Crystal & Space group & System & Functional & Remark & Result \\
\hline
Ga$_2$O$_3$ glass & - & reaction Ga-O + NH3 → Ga-NH2 + H-O of one molecule with one Ga-O bond, at one Ga–O–Ga bridge of 103° chosen for a low-energy transition state and product, scissile bond 1.79 Å, 4 O around the attacked Ga, 2 Ga around the leaving O & r2SCAN+rVV10 & barely checked against measurements; a learned potential made the glass; other bonds change too; probably about 0.2 eV too low, to judge by coupled cluster on molecules; the search is unsure in glasses with a metal; the attacked bond doesn't fully break; includes a lasting rearrangement of the glass & E$_{TS}$ (vs. free gas + empty glass) -0.32 eV \\
Al_n cluster (n = 6) on silylated α-cristobalite SiO$_2$(101) (OSiMe3 coverage 2.4 nm⁻², OH coverage 2.4 nm⁻²) & - & most stable horizontal arrangement & r2SCAN+rVV10 & the flat form isn't level & shortest Al-Al distance in the cluster 2.48 angstrom; distance to the nearest surface H atom 3.06 angstrom; total Hirshfeld spin moment of the cluster 0.0 μB; metal–support adhesion energy of the whole cluster, with the free cluster held in its adsorbed shape (positive if bound) 0.51 eV \\
a-In–Ga–Zn–O with cation ratio In:Ga:Zn = 3:2:1 & - & In atom (bonded to 5 O at 2.06 to 2.20 Å) (the higher in coupling of 2 such), non-defective cell, melt-quench realization 8 & r2SCAN with semicore states & such values missed their lab check, which had only other elements; a learned potential made the glass & ¹¹⁵In quadrupolar coupling constant C_Q 316 MHz \\
β-Si3N4 & P63/m & Pb on Si's site, charge -1, spin 1/2, about Cs symmetry, nucleus: Si with 4 N at 1.65 to 1.76 Å, 3.04 Å from the atom with the most spin, mean of 2 alike & PBEsol on HSE06 geometries & this charge is never the stable one & spin-up minus spin-down electron count in the atom's Voronoi cell 0.005 electrons \\
AlH(CH$_3$)$_2$Cl* + NiCl* → Al(CH$_3$)$_2$Cl* + NiHCl* on NiAl(100) (Al termination) & - & - & harmonic transition-state theory on rev-vdW-DF2 & this method missed its lab check on barriers; a bond is so stretched that an adsorbate may be little more than its pieces; further bonds break past the saddle & log10 of the forward reaction rate per site in s⁻¹ at unit coverages and 200 °C 5.8; log10 of the forward reaction rate per site in s⁻¹ at unit coverages and 300 °C 7.3; log10 of the forward reaction rate per site in s⁻¹ at unit coverages and 400 °C 8.3 \\
outward nitrogen transport at the (10$\bar{1}$0)-oriented ruthenium surface & - & initial state: most stable site 2.15–4.3 Å deep, final state: most stable subsurface site down to 2.15 Å, moving atom: the most weakly adsorbed of 7 N per cell (10.1 nm⁻²), others remain adsorbed & rev-vdW-DF2 + harmonic transition-state theory & not checked against measurements; the saddle leads to a state with another adatom moved & log₁₀ rate constant (s⁻¹) at 200 °C 1.1; log₁₀ rate constant (s⁻¹) at 300 °C 3.2; log₁₀ rate constant (s⁻¹) at 400 °C 4.6 \\
monoclinic (P21/c) Hf0.5Zr0.5O2 with La on 12.5% of the cation sites and Mo on 6.25% of the cation sites & - & stress-free, one quasi-random Hf13Zr13La4Mo2O64 cell & HSE06 & not checked against measurements; the monoclinic phase is strongly distorted & calculated E$_{gap}$ (counting any defect levels) 3.52 eV \\
ferroelectric orthorhombic HfO$_2$ & - & Ta$_\text{Hf}$–Si$_\text{Hf}$ center, charge -2, spin 1/2, about C1 symmetry, nucleus: Si with 3 O at 1.75 to 1.83 Å, part of the defect, 3.6 Å from the atom with the most spin & r2SCAN on HSE06 geometries & the electron may be partly the host's own & spin-up minus spin-down electron count in the atom's Voronoi cell 0.000 electrons \\